DFT (r2SCAN) predicts that trigonal LiBaCu2P2 (P-3m1, #164) has a V_zz at the Li nucleus of 0.02 ×10²¹ V/m², a V_zz at the Ba nucleus of -9.20 ×10²¹ V/m², a quadrupole asymmetry parameter for barium of 0.00, a Ba NQCC (absolute value) of 52.5 MHz, a frequency of the uppermost Ba NQR line of 26.2 MHz and a V_zz at the Cu nucleus of 2.10 ×10²¹ V/m².
DFT (r2SCAN) gives monoclinic YAg3Zn (P2_1/m, #11) a V_zz at the Y nucleus of 1.21 ×10²¹ V/m², a quadrupole asymmetry parameter for yttrium of 0.71, a V_zz at the Zn nucleus of -2.15 ×10²¹ V/m², a quadrupole asymmetry parameter for zinc of 0.68, a Zn NQCC (absolute value) of 6.35 MHz and a frequency of the uppermost Zn NQR line of 1.77 MHz.
DFT (r2SCAN) gives tetragonal TiVC (I-42d, #122) a V_zz at the Ti nucleus of 7.22 ×10²¹ V/m², a quadrupole asymmetry parameter for titanium of 0.86, a Ti NQCC (absolute value) of 43.1 MHz, a frequency of the uppermost Ti NQR line of 8.51 MHz, a V_zz at the V nucleus of 8.33 ×10²¹ V/m² and a quadrupole asymmetry parameter for vanadium of 0.78.
DFT (r2SCAN) gives tetragonal YPd4Ga8 (I4/mmm, #139) a V_zz at the Y nucleus of 3.65 ×10²¹ V/m², a quadrupole asymmetry parameter for yttrium of 0.00, a V_zz at the Pd nucleus of -3.95 ×10²¹ V/m², a quadrupole asymmetry parameter for palladium of 0.10, a Pd NQCC (absolute value) of 63.1 MHz and a frequency of the uppermost Pd NQR line of 18.9 MHz.